First-principles data

At the r²SCAN level, O on N's site with added H near the interface of Al2O3 on Al0.25Ga0.75N(0001) (3.6 Å into the Al0.25Ga0.75N from interface 1, the Ga face, (0001), of Al0.25Ga0.75N against Al2O3) (remark: one site in one model; not checked against measurements) shows a binding energy of H referenced to interstitial H (5.0 Å into Al0.25Ga0.75N), Fermi energy at the VBM of Al0.25Ga0.75N, positive = bound of -0.22 eV, an E_bind(H) w.r.t. H_i 5.0 Å into Al0.25Ga0.75N, positive if bound, EF = E_midgap of Al0.25Ga0.75N of -0.22 eV and a ΔEb (positive if bound) with respect to H_i 5.0 Å deep in the Al0.25Ga0.75N, EF = E_CBM(Al0.25Ga0.75N) of 1.03 eV.